Simulation summary

Compound  System  Theory  Mean length of the stretching bonds [Å]
α-cristobalite SiO2(101) surface with 4.9 single silanol groups per nm²  band of the Si-O stretch of OH bonded to Si (mixed with the bend of OH bonded to Si; motion of the slab's own bonds; 5 modes per cell) at the reacting site before the step O-SiMe3* + MoO2Cl2 → O-MoO2Cl* + SiMe3Cl (earlier: SiMe3(NMe2) binds at O-H and loses NMe2 as HNMe2), 1.6 nm² supercell  PBEsol  1.640